the transition state for N diffusion into Mo(111) (N coverage 1.9 × 10¹⁴ cm⁻², lowest-energy adsorption site ↔ lowest-energy subsurface site no deeper than 2.15 Å) was studied in rev-vdW-DF2, where its vertical offset of N above the highest atoms of the clean substrate equals -1.86 Å, its closest nitrogen–molybdenum contact distance equals 1.94 Å and its partial charge on N from Bader analysis equals -1.31 e.